Calculated properties

Task: estimate the r2SCAN+rVV10 result for one NH3 molecule on free-standing monolayer h-BN with a six-atom hole (one ring) whose 6 rim atoms each carry one H (in its physisorption well) (remark: the molecule can also react with the sheet).
Answer: longest N-H bond length in the molecule 1.017 Å, maximum atomic displacement in the sheet 0.35 Å and magnetic moment from the integrated net spin density 0.00 μ_B